Within PBE0-D3(BJ)//ωB97X-D3(BJ), gaseous SeMePh (name: methyl(phenyl)selenium) (remark: not checked against measurements; the ion is at best metastable) is found to have an adiabatic electron affinity (AEA) with the anion as a loose complex of fragments of -0.21 eV and an E(neutral) − E(anion) at the optimised anion geometry (weakly bound fragments) of 2.29 eV.

gaseous AlF3(PMe3) (name: trifluoro(trimethylphosphine)aluminium) was studied in CCSD(T)//ωB97X-D3(BJ) (remark: not checked against measurements; the ion is at best metastable; a dipole-bound anion wouldn't show in this basis), where its adiabatic electron affinity (AEA) with the anion as a loose complex of fragments equals -0.26 eV.

Within B2GP-PLYP-D3(BJ)//ωB97X-D3(BJ), gaseous CuBr2 (name: copper dibromide) (remark: this method's mean absolute error is over its lab check's limit; the double hybrid and the other functionals disagree) is found to have an adiabatic electron affinity of 4.97 eV.

Within ωB97M-V//ωB97X-D3(BJ), gaseous BCl(NiPr2) (name: chloro(diisopropylamido)boron) (remark: not checked against measurements) is found to have an adiabatic electron affinity of 0.60 eV.